Within r2SCAN on HSE06 geometries, a chromium atom occupying a hafnium lattice site in baddeleyite-type HfO$_{2}$ (charge +1, spin 1/2, about C1 symmetry, nucleus: Cr with 6 O at 1.64 to 2.22 Å, part of the defect and with the most spin) (remark: not checked against measurements) is found to have a ⁵³Cr quadrupole coupling constant of -26.3 MHz. Cr on Si's site in beta-Si3N4 (P63/m) (charge -1, spin 3/2, about Cs symmetry, nucleus: Cr with 4 N at 1.89 to 1.91 Å, part of the defect and with the most spin) was studied in PBEsol on HSE06 geometries (remark: not checked against measurements; the sign means little, as η is near 1), where its ⁵³Cr quadrupole coupling constant equals 33.6 MHz. Within r2SCAN on HSE06 geometries, Cr on Ga's site in β-Ga2O3 (C2/m) (charge 0, spin 3/2, on the Ga site with 6 O at a mean 2.00 Å, about Cs symmetry, nucleus: Cr with 6 O at 1.96 to 2.04 Å, part of the defect and with the most spin) (remark: not checked against measurements; the sign means little, as η is near 1) is found to have a ⁵³Cr quadrupole coupling constant of 4.81 MHz. Cr on Ga's site in InGaZnO4 (P2/m) (Ga and Zn ordered in rows, charge +2, spin 1/2, about Cs symmetry, nucleus: Cr with 5 O at 1.63 to 2.15 Å, part of the defect and with the most spin) was studied in hybrid DFT (HSE06) (remark: not checked against measurements), where its ⁵³Cr quadrupole coupling constant equals -30.7 MHz and its asymmetry parameter η equals 0.35. Within PBEsol on HSE06 geometries, a chromium atom occupying a silicon lattice site in 4H-CSi (4H polytype, charge +1, spin 1/2, on the hexagonal site of Si, about C1 symmetry, nucleus: Cr with 4 C at 1.89 to 1.90 Å, part of the defect and with the most spin) (remark: not checked against measurements) is found to have a ⁵³Cr quadrupole coupling constant of -16.4 MHz. A pair made of an aluminum substitutional and an interstitial chromium atom in diamond cubic Si (charge 0, spin 5/2, about C3v symmetry, nucleus: Cr with 9 Si at 2.50 to 2.77 Å and 1 Al at 2.51 Å, part of the defect and with the most spin) was studied in r2SCAN on HSE06 geometries (remark: not checked against measurements), where its ⁵³Cr quadrupole coupling constant equals 1.87 MHz.